Simulation summary

an optimally tuned hybrid (PBE-based) gives MoO4Pb (I4_1/amd, no. 141) a tuned short-range Hartree–Fock exchange fraction of 21.3 % and a WF spread Ω for the orbital used to tune the hybrid of 1.13 Å².
DFT (PBEsol) predicts that C15 LaRh2 (Fd-3m, no. 227) has a phonon contribution to the resistivity at T = 300 K along the best-conducting axis of 27.16 μΩ cm, a resistivity anisotropy ρ_max/ρ_min of 1.00 and a square-wire resistivity ρ (w = 8 nm, T = 300 K) of 51.9 μΩ cm.